rSCAN predicts that ordered Ga₀.₇₅Al₀.₂₅P (space group P3m1, trigonal) (-2% uniaxial strain along [0001]) has a reciprocal of the direction-averaged inverse hole effective mass of 0.290 m0, a strain energy of 4.870 meV per atom and a σ_uniaxial (tensile > 0) of -3.752 GPa.
revTPSS predicts that fluorite calcium fluoride has an E_f of -3.93 eV/atom. As measured, it has a formation enthalpy of -1228 kJ/mol, or -4.242 eV/atom (cubic).
GGA-PBEsol predicts that CuPt-ordered In₀.₅Ga₀.₅Sb (+1.5% biaxial strain in the (0001) plane) has a perpendicular strain ε⊥ along the (0001) normal of -0.866 %.
r²SCAN predicts that VW₂HfN₂ (space group P4mm, tetragonal) has a theoretical band gap of 0.00 eV.
PET-OMat-S (machine-learned potential) gives Co₂NiRu (space group P4/mmm, tetragonal) an E_f of 0.15 eV/atom.
optB88-vdW predicts that AlNb₄Te₈ (space group F4̄3m, cubic) (remark: doubtful) has an electronic DOS in a window of about ±0.4 eV centered on the Fermi energy of 0.574 states/eV per atom.
MACE-MPA-0 (machine-learned potential) gives SnPbSr₂O₆ (space group C2/m, monoclinic) a bulk elastic modulus of 127 GPa.
MACE-MPA-0+D3(BJ) (machine-learned potential) gives CdHgS2 (space group Cm) an atomic volume of 25.7 A^3/atom.
GGA-PBEsol gives Ca2SrP2O8 (space group R-3m) (+1.2% uniaxial strain along [0001]) a strain energy of 0.914 meV per atom and a σ_uniaxial (tensile > 0) of 2.132 GPa.
GGA-PBEsol predicts that B3 hafnium nitride (at 5 GPa) has a mass per unit volume of 11.39 g/cm3, an average nearest-neighbor distance ⟨dNN⟩ of 2.089 Å and a minimum Hf–neighbor distance d_min of 2.089 Å. As measured, HfN (Fm-3m) at ambient pressure has a density of 14 g/cm³.
PBE+U gives ZnGdBa (space group Pnma, orthorhombic) a largest local spin magnetic moment μ_spin of 7.100 Bohr magnetons.
GFN1-xTB (tight binding) gives ordered WSe₀.₂₅S₁.₇₅ (space group Cm, monoclinic) (-1.6% biaxial strain in the (100) plane) (remark: doubtful) a reciprocal of the direction-averaged inverse hole effective mass of 0.759 m0.